* α-cristobalite SiO2(101) with 4.9 single silanols per nm², N atom (in C2H6NSi; bonded to 2 C and Si; accepting an H bond from O) of the adsorbed product of the step O-SiH(NMe2)2* → O-SiH(NMeCH2)* + HNMe2 (earlier: SiH(NMe2)3 binds at O-H and loses NMe2 as HNMe2), coverage 0.61 per nm²: r²SCAN ΔSCF on r²SCAN+rVV10 geometries (remark: its lab check passed, but had no case like this; the product may have lower forms) core-level N 1s binding energy (from the vacuum level of the adsorbate-free surface, calibrated to one measured line) 404.43 eV
* NH2- and NH-covered beta-phase Si3N4(0001) (6.0 and 6.0 per nm², respectively), surface N atom (bonded to 2 H and Si, and to Hf of the adsorbate; donating 2 H bonds to N; level with the adsorbate-free surface's top heavy atom; one of 2 alike) beside the adsorbed product of the step Hf-N-H* + AlMe3 → Hf-N-AlMe2* + CH4 (earlier: HfCl4 binds at N-H and loses Cl as HCl, then NH3 replaces the grafted group's Cl with NH2, releasing HCl (three times)), areal coverage of 0.67 per square nanometer: r²SCAN ΔSCF on r²SCAN+rVV10 geometries (remark: its lab check passed, but had no case like this; the product may have lower forms) core-level N 1s binding energy (from the vacuum level of the adsorbate-free surface, calibrated to one measured line) 401.90 eV, core-level N 1s binding-energy shift (relative to the substrate's own line) 1.48 eV, initial-state part of the N 1s shift (relative to the substrate's own line) 0.82 eV, final-state (screening) part of the N 1s shift (relative to the substrate's own line) 0.66 eV